An O atom (bonded to 3 In and 1 Zn at 2.08 to 2.45 Å) in amorphous multicomponent oxide with In, Ga and Zn cations in a mole ratio of 2:1:1 (defect-free, melt-quenched sample 6) was studied in r2SCAN with semicore states (remark: such values missed their lab check; a learned potential made the glass), where its C_Q(¹⁷O) equals 4.41 MHz.

Within HSE06 on r2SCAN geometries, a Zn atom (bonded to 4 O; to 5 O without the defect; 2.14 Å from the defect) at an O vacancy (charge +2; the missing O was bonded to 2 In and 1 Zn; nearest metals Zn at 2.1 Å, In at 2.2 Å, In at 2.4 Å, Ga at 3.1 Å and Ga at 3.4 Å) in non-crystalline InGaZnO4 (remark: such values missed their lab check; a learned potential made the glass; the sign means little, as η is near 1) is found to have a ⁶⁷Zn quadrupole coupling C_Q (eQV_zz/h) of -21.7 MHz.

SiH4 on unpassivated In0.5Ga0.5As(110) (molecular adsorbate, areal density 0.69 nm⁻²) was studied in RPA+rSE@PBEsol//r2SCAN+rVV10 (remark: not checked against measurements; the alloy is an ordered stand-in), where its E_ads (negative for stable adsorption) equals -0.31 eV.

The reaction GeH4(g) + Cl* → H* + GeH3Cl(g) (exchange with a surface group; the two bonds swap partners) at a surface Si atom on Si(001)-(2×1)-Cl surface, one C atom located just below the surface reaction site (surface supercell of 2.36 nm²) was studied in r2SCAN+rVV10, where its TS distance between the H and Si atoms that become bonded equals 1.58 Å, its TS distance between the Ge and Cl atoms that become bonded equals 2.57 Å, its transition-state interatomic distance of the H–Ge bond broken in the reaction equals 1.89 Å, its transition-state interatomic distance of the Si–Cl bond broken in the reaction equals 2.44 Å and its lower bound on the imaginary vibrational wavenumber of the transition state equals 262 cm-1.

the gas-phase reaction Si(NH2)2(NMe2)2 → Si(NH2)2(NMe2) + NMe2 was studied in ωB97M(2)//PBE0-D3(BJ) (remark: not checked against measurements), where its BDE_298 equals 421.6 kJ mol⁻¹.

Pmmn Cu3Al(100) with a flat, clean surface (92 Å² surface cell, with the a axis shorter than b) was studied in PBEsol + Boltzmann transport (remark: the same calculation in r2SCAN missed its lab check on pure metals), where its 1 - p (0 for a specular surface) equals 0.100, its surface-scattering contribution to the resistivity–thickness product per surface, thick-film limit, averaged over current directions equals 1.61 μΩ cm nm, its one surface's contribution to (ρ − ρ0)d in a thick film with current along [001] equals 1.24 μΩ cm nm, its one surface's contribution to (ρ − ρ0)d in a thick film with current along [010] equals 1.99 μΩ cm nm, its diffuse fraction (1 − p) for the unrelaxed atomic positions, 0 for mirror-like reflection equals 0.103 and its (ρ_film − ρ0)·t/2 for a thick film with two identical, totally diffuse surfaces equals 16.14 μΩ cm nm.

a shorted capacitor of wurtzite Al0.67Sc0.33N (0001) between Pt(111) electrodes (8 cation planes thick, ordered alloy with zigzag chains of the rarer cation, fcc Pt strained to fit the film, abrupt single-domain model, with 1/3 N added for each outermost cation at its top interface, polarized toward the top interface) was studied in PBEsol on r2SCAN+rVV10 geometries (remark: not checked against measurements), where its electron barrier shift ΔΦe at the upper interface (nonstoichiometric minus stoichiometric) equals -0.04 eV.

Within r2SCAN+rVV10, a surface O atom (bonded to 3 Zr, and to Zr of the adsorbate; 1.0 Å below the adsorbate-free surface's top heavy atom) beside the adsorbed product of the step O-Zr(NMe2)3* + H2O → O-Zr(NMe2)2(OH)* + HNMe2 (earlier: Zr(NMe2)4 binds at O-H and loses NMe2 as HNMe2) on monoclinic ZrO2(-111) hydroxylated to 4.5 bridged OH groups/nm² (areal coverage of 0.75 per square nanometer) (remark: the product may have lower forms) is found to have a length of the shortest oxygen–zirconium bond of 2.20 Å, a d_max(O–Zr) of 2.32 Å and a surface–adsorbate O–Zr bond length of 2.20 Å.

lithium- and silicon-codoped wurtzite AlN, with 8.33% and 16.7% of cation sites occupied, respectively (σ = 0, monodomain, single SQS configuration, Al36Si8Li4N48) was studied in DFT (PBEsol) (remark: the same calculation in r2SCAN+rVV10 missed its lab check), where its piezoelectric strain coefficient d33 equals 5.6 pm/V, its piezoelectric strain coefficient d31 equals -2.3 pm/V, its piezoelectric strain coefficient d15 equals -3.1 pm/V and its effective d33,f of a film clamped by its substrate, along c equals 4.31 pm/V.

Within r2SCAN meta-GGA, the 12 O atoms (those within 4 Å of the defect) at an O vacancy (charge +2; the missing O was bonded to 1 In and 2 Ga; nearest metals Ga at 1.8 Å, In at 2.3 Å, Ga at 2.7 Å, Ga at 2.8 Å and In at 3.2 Å) in amorphous In-Ga mixed oxide with a molar In-to-Ga ratio of 1:1 (remark: not checked against measurements; a learned potential made the glass; includes a lasting rearrangement of the glass; without the cell's charged background, about 0.2 eV higher per unit of positive charge) is found to have a mean initial-state O 1s core-level shift (CLS) in binding energy vs. the same atoms without the defect of -0.02 eV.

Within scalar-relativistic r2SCAN, a single gas-phase pair of neutral Zn and Ta atoms (classical trajectories on the repulsive branch of the lowest potential curve found, Ta impinging on stationary Zn, laboratory impact energy) (remark: not checked against measurements) is found to have a nuclear stopping cross-section Sn(E) at E = 377 eV of 636 eV Å², a nuclear stopping cross-section Sn(E) at E = 1130 eV of 1220 eV Å², a nuclear stopping cross-section Sn(E) at E = 3768 eV of 2350 eV Å² and a nuclear stopping cross-section Sn(E) at E = 11303 eV of 3980 eV Å².

Within PBE0-D3(BJ)//ωB97X-D3(BJ), the gas-phase DEA reaction MoSF + e⁻ → MoF⁻ + S (remark: not checked against measurements; a ground state's spin is unsure) is found to have a 0 K thermochemical threshold energy of 3.84 eV.

zinc- and zirconium-codoped wurtzite AlN, with 16.7% and 16.7% of cation sites occupied, respectively (σ = 0, monodomain, single SQS configuration, Al32Zn8Zr8N48) was studied in DFT (PBEsol) (remark: the same calculation in r2SCAN+rVV10 missed its lab check), where its piezoelectric strain coefficient d33 equals 15.1 pm/V, its piezoelectric strain coefficient d31 equals -5.9 pm/V, its piezoelectric strain coefficient d15 equals -4.0 pm/V and its effective d33,f of a film clamped by its substrate, along c equals 9.18 pm/V.

A substrate-free layer, 1.12 nm thick, parallel to the (101) plane of tetragonal CuAl2 (I4/mcm) (18 atomic layers thick, terminated on each side by Al 0.34 Å above the next Cu plane before relaxation, current in the [010] direction at 300 K) was studied in RPBE on rescaled r2SCAN geometries (remark: not checked against measurements; partly reconstructed from the ideal cut), where its width-normalized ballistic conductance at ΔEF = -0.2 eV equals 9.22 G₀/nm, its width-normalized ballistic conductance at ΔEF = -0.1 eV equals 8.87 G₀/nm, its width-normalized ballistic conductance at ΔEF = +0.1 eV equals 9.39 G₀/nm and its width-normalized ballistic conductance at ΔEF = +0.2 eV equals 9.20 G₀/nm.

Within PBE0-D3(BJ)//ωB97X-D3(BJ), the gas-phase dissociative ionization e⁻ + SnF4(PMe3) → SnF3(PMe3)⁺ (as loosely held pieces) + F + 2 e⁻ (remark: not checked against measurements) is found to have a 0 K thermochemical threshold energy of 9.75 eV.

Within HISS, the O-site Cl dopant in amorphous InGaZnO (In/Ga/Zn = 2/3/1) (site-averaged, Fermi level at the conduction band minimum (n-type limit), ½Cl2 and ½O2 references) (remark: a learned potential made the glass; not checked against measurements) is found to have a formation energy of the defect in the +1 charge state of 2.59 eV.

Within RPBE//rev-vdW-DF2, the elementary step HF(ads) + O(ads) → OH(ads) + F(ads) on Rh(111) (remark: a lower minimum lies just before the saddle; the top lies below the separated reactants or products) is found to have a transition-state energy relative to the separately adsorbed reactants of 0.32 eV.

Within B2GP-PLYP-D3(BJ)//ωB97X-D3(BJ), the gas-phase ion-pair formation e⁻ + Rh(hfac)(cod) → Rh(hfac)⁻ + cod⁺ + e⁻ (cod: 1,5-cyclooctadiene, hfac: hexafluoroacetylacetonato) (remark: not checked against measurements; the double hybrid and the other functionals disagree) is found to have a 0 K thermochemical threshold energy of 11.33 eV.

Within HSE06 hybrid DFT, amorphous indium gallium zinc oxide (In:Ga:Zn = 2:1:2 in atomic ratio) with interstitial hydrogen (remark: a learned potential made the glass; the activation energy is too high, to judge by measurements) is found to have an inter-sample standard deviation of the long-range activation barrier for migration from the deepest site, charge state +1 of 0.15 eV.

One impact of a neutral 15 eV Ar atom on rearranged form of amorphous SiO2 with F (incident along the normal, aimed at a point 0.1 Å from the highest Si atom, on a line that passes 0.89 Å from F 0.8 Å above the top and 0.10 Å from Si 0.4 Å below the top, slab at 0 K, at the moment of the greatest force on the projectile) was studied in PBEsol on r2SCAN geometries (remark: not checked against measurements; one trajectory, not a mean; a learned potential made the glass), where its potential energy with respect to the substrate at rest and the projectile at infinite separation equals 4.26 eV.

The reaction Si-O + HBr → Si-Br + H-O of one molecule with one Si-O bond in OSG network (SiCOH) of composition Si22C22O33H66 with as many CH3 groups as silicon atoms (at one 1.64 Å bond picked for a low transition state, with the attacked Si bonded to O at 1.61, O at 1.64, O at 1.64 and C at 1.84 Å, and the leaving O to 2 Si at an angle of 127° to the bond) was studied in rev-vdW-DF2 on r2SCAN+rVV10 geometries (remark: not checked against measurements; the glass is a bond-switching model), where its energy of the pre-reaction complex relative to the gas-phase molecule and the bare glass equals -0.50 eV.

Within harmonic transition-state theory on optB88-vdW//rev-vdW-DF2, the reaction SiF2* → SiF* + F* on Co/Si-terminated CoSi(100) (remark: the same calculation in rev-vdW-DF2 missed its lab check on barriers) is found to have a log10 kf(200 °C) in s⁻¹ of 3.5, a log10 kf(300 °C) in s⁻¹ of 5.0, a log10 kf(400 °C) in s⁻¹ of 6.0, a base-10 logarithm of the per-site reverse rate constant in s⁻¹ at 300 °C and unit coverages of 11.0 and a common logarithm of the reaction probability per molecule striking the surface from the gas at 300 °C of 0.0.

C on Si's site next to interstitial H in diamond cubic Si (Fd-3m) (charge -1, C3v symmetry, local vibrational mode: the 3rd highest of 4, 2-fold degenerate) was studied in PBEsol at r2SCAN's lattice, where its ω_harm (64-site cell, 1 k-point) equals 668 cm-1.

Bi at the coincidence interface of Cu(111) with O-terminated α-Al2O3(0001) (one solute atom per 0.72 nm², matched at 13:4 surface cells, rotated by 13.9°, Al2O3 strained by -4.2% and -4.2%) was studied in DFT (PBEsol) (remark: not checked against measurements; an idealized interface, with no sites tried inside the Al2O3), where its impurity segregation energy from substitutional solution in bulk copper, energetically most favourable site (negative if bound) equals -1.59 eV.